| Crystal | Symmetry | Case | Functional | Remark | Result |
|---|---|---|---|---|---|
| an adlayer of atomic B on Ru(10-15) | - | 1.35 nm² cell | rev-vdW-DF2 | the surface itself rearranges; may be far too high, as forms that rebuild the surface were set aside | eΦ at an adsorbate coverage of 17.7 per nm² 5.23 eV; mean Bader partial charge summed over each adsorbate, at 17.7 adsorbates per square nanometer -0.07 e; eΦ at an adsorbate coverage of 20.7 per nm² 5.42 eV; mean Bader partial charge summed over each adsorbate, at 20.7 adsorbates per square nanometer -0.07 e |
| Ir | Fm-3m | freestanding 1.09-nm-thick (110)-oriented thin film, 8 atomic layers thick, top surface covered by an ordered hydrogen overlayer at 9.5 atoms nm⁻² | RPBE on rescaled r2SCAN geometries | this method missed its lab check on elements' work functions | mean work function φ (upper and lower surfaces) 5.06 eV |
| adlayer of NiCp on Al/Ni-terminated NiAl(110) | - | simulation cell of 0.94 nm² in the surface plane | rev-vdW-DF2 | - | eΦ at an adsorbate coverage of 4.3 per nm² 4.15 eV; mean Bader partial charge summed over each adsorbate, at 4.3 adsorbates per square nanometer -0.62 e |
| NO on Cu(111) | - | simulation cell of 0.9 nm² in the surface plane | rev-vdW-DF2 | - | eΦ at an adsorbate coverage of 1.1 per nm² 5.22 eV; mean Bader partial charge summed over each adsorbate, at 1.1 adsorbates per square nanometer -0.53 e; eΦ at an adsorbate coverage of 4.4 per nm² 5.55 eV; mean Bader partial charge summed over each adsorbate, at 4.4 adsorbates per square nanometer -0.46 e; eΦ at an adsorbate coverage of 6.7 per nm² 5.81 eV; mean Bader partial charge summed over each adsorbate, at 6.7 adsorbates per square nanometer -0.46 e |
| CH<sub>3</sub>C adlayer on the Si-terminated NbSi<sub>2</sub>(10-12) surface | - | simulation cell of 1.53 nm² in the surface plane | rev-vdW-DF2 | the surface itself rearranges; lies above a mixture of thinner and denser layers in rev-vdW-DF2 | eΦ at an adsorbate coverage of 5.2 per nm² 3.99 eV; mean Bader partial charge summed over each adsorbate, at 5.2 adsorbates per square nanometer -1.64 e; eΦ at an adsorbate coverage of 9.1 per nm² 3.62 eV; mean Bader partial charge summed over each adsorbate, at 9.1 adsorbates per square nanometer -1.53 e |
| Pt | Fm-3m | isolated [111] nanowire with a diameter of 0.73 nm, made, 19 atoms per period | DFT-PBEsol | this method missed its lab check on elements' work functions | work function 5.13 eV |
| TaP | I41md | free-standing 0.66 nm thick (100) film, 4 atomic layers | RPBE on rescaled r2SCAN geometries | this method missed its lab check on elements' work functions | work function 4.70 eV |
| Au | Fm-3m | isolated [111] nanowire with a diameter of 1.47 nm, made, 69 atoms per period | PBEsol on rescaled r2SCAN geometries | this method missed its lab check on elements' work functions | work function 5.04 eV |
| WSi2 | I4/mmm | free-standing 0.68 nm thick (110) film, 3 atomic layers, with 5.6 O atoms/nm² adsorbed in an ordered layer on the top face | RPBE on rescaled r2SCAN geometries | this method missed its lab check on elements' work functions | mean work function φ (upper and lower surfaces) 4.50 eV |
| fully strained (unrelaxed in-plane) epitaxial W layer on Rh(100) | - | 3 ML | r2SCAN+rVV10 | - | work function Φ 5.05 eV; nearest-neighbour distance between first-layer atoms and substrate Rh atoms 2.68 angstrom; Bader charge per atom in the first layer 0.40 e; top-layer spin magnetic moment per atom (Hirshfeld, absolute value) 0.00 μB; first moment of the top layer's d-projected DOS relative to E<sub>F</sub> -0.11 eV |
| an adlayer of atomic Cl on Si-terminated HfSi(210) (axes b < c < a) | - | 1.07 nm² cell | rev-vdW-DF2 | the surface itself rearranges | eΦ at an adsorbate coverage of 9.4 per nm² 5.62 eV; mean Bader partial charge summed over each adsorbate, at 9.4 adsorbates per square nanometer -0.61 e |
| an adlayer of NH3 on W(110) | - | 1.14 nm² cell | rev-vdW-DF2 | - | eΦ at an adsorbate coverage of 7.0 per nm² 2.44 eV; mean Bader partial charge summed over each adsorbate, at 7.0 adsorbates per square nanometer -0.10 e |
| an adlayer of tmm on Al-terminated RuAl(100) | - | 1.07 nm² cell, tmm: trimethylenemethane | rev-vdW-DF2 | a forced packing, past saturation | eΦ at an adsorbate coverage of 4.7 per nm² 5.01 eV; mean Bader partial charge summed over each adsorbate, at 4.7 adsorbates per square nanometer -1.34 e; eΦ at an adsorbate coverage of 5.6 per nm² 4.77 eV; mean Bader partial charge summed over each adsorbate, at 5.6 adsorbates per square nanometer -1.21 e |
| pseudomorphic Re on bare ZrN(100) | - | 1 monolayer | r2SCAN+rVV10 | - | work function Φ 3.97 eV; nearest-neighbour distance between first-layer atoms and substrate N atoms 1.98 angstrom; Bader charge per atom in the first layer -0.25 e; top-layer spin magnetic moment per atom (Hirshfeld, absolute value) 0.00 μB; first moment of the top layer's d-projected DOS relative to E<sub>F</sub> -0.33 eV |
| MoP | P-6m2 | isolated [0001] nanowire with a diameter of 1.56 nm, made, 42-atom Mo<sub>21</sub>P<sub>21</sub> repeat unit | DFT (r2SCAN) | this method missed its lab check on elements' work functions; magnetic here, unlike the bulk, perhaps spuriously | work function 4.53 eV |
| TiN(111), with a full layer of O in the places of the next N | - | lateral cell area of 0.93 nm² | RPBE//r2SCAN+rVV10 | - | work function Φ 5.37 eV |